Simulation summary

crystal & system & theory & remark & result \\
\hline
amorphous HfO2 with 6.7 F per nm² & ligand transfer F* + Ga(NMe2)3 → NMe2* + GaF(NMe2)2, which hands NMe2 to a top Hf atom (originally bonded to 5 F and 1 O), 1.19 nm² cell & HSE06-D3(BJ)//r2SCAN+rVV10 & not checked against measurements; one patch of a glass that a learned potential made; the product has a lower form; the surface is metastable, as it has a lower form & reaction energy ΔE = E(separated products) − E(separated reactants) 0.31 eV; E$_{des}$ of the gaseous product 1.40 eV \\
third transition state in the aqueous cleavage of the B-O bond of B(OH)2-OSi(OH)3 (a cluster model of borosilicate glass) by HF & 3 further explicit waters, etchant at 1 mol/L, associative path; at this point: B-O breaks & B3LYP-D4/C-PCM & - & B–O(leaving group) distance 1.919 Å; magnitude of the imaginary wavenumber 205 cm⁻¹ \\
bare Ru(0001) & F atom (bonded to W, and to Ru of the surface; F-W 2.14 Å, F-surface Ru 2.22 Å) of intact adsorbed WF6, coverage 0.99 per nm² & RPBE ΔSCF on r2SCAN+rVV10 geometries & its lab check passed, but had no case like this & F 1s core-level binding energy (CLBE, Fermi-level reference, aligned to one measured peak) 683.07 eV \\
Ga-doped rutile TiO$_{2}$ with 2 Ga replacing Ti and 1 O vacancy per 8 formula units & most stable candidate in the search, (110) layer of P1 symmetry locked in plane to the RuO$_{2}$ lattice & r2SCAN+rVV10 & not checked against measurements; for one orientation of the dopants & VBM O fraction 0.99; fractional contribution of titanium to the conduction band edge 0.86; fractional contribution of gallium to the conduction band edge 0.07; fractional contribution of oxygen to the conduction band edge 0.07 \\